DFT results

According to DFT-r2SCAN, substitutional iron on the hafnium site (Fe_Hf) in monoclinic HfO₂ in P2₁/c, monoclinic (total magnetic moment 5 μB for q = -1 and 4 μB for q = -2) (remark: the host also self-traps holes; such energies were too low in their lab check) has a vertical emission energy for radiative hole capture at charge state -2 of 2.29 eV and a Franck-Condon photoionization energy for hole release from charge -1 of 3.94 eV.
At the DFT-r2SCAN level, a missing silicon atom (v_Si) in β-Si₃N₄ (total magnetic moment 1 μB for q = -1 and 0 μB for q = -2) (remark: such energies were too low in their lab check) shows a vertical emission energy for recombination of a conduction band electron with the defect in charge state -1 of 2.99 eV and a Franck-Condon photoionization energy for hole release from charge -1 of 2.00 eV.
At the DD-r2SCAN level, the selenium–vacancy pair (v_Si–Se_Si) in diamond cubic Si in Fd3̄m, cubic (total magnetic moment 1 μB for q = +1 and 2 μB for q = 0) (remark: the spin is unsure; such values missed their lab check) shows a vertical emission energy for recombination of a conduction band electron with the defect in charge state +1 of 0.41 eV, a vertical optical ionization energy, electron to the conduction band, initial charge state 0 of 0.83 eV, a vertical emission energy for radiative hole capture at charge state 0 of 0.32 eV and a Franck-Condon photoionization energy for hole release from charge +1 of 0.74 eV.
According to DD-r2SCAN, substitutional copper on the silicon site (Cu_Si) in α-quartz SiO₂ (total magnetic moment 3 μB for q = 0 and 2 μB for q = -1) (remark: such values missed their lab check) has a vertical emission energy for recombination of a conduction band electron with the defect in charge state 0 of 5.41 eV, a vertical optical ionization energy, electron to the conduction band, initial charge state -1 of 8.62 eV, a vertical emission energy for radiative hole capture at charge state -1 of 1.96 eV and a Franck-Condon photoionization energy for hole release from charge 0 of 5.17 eV.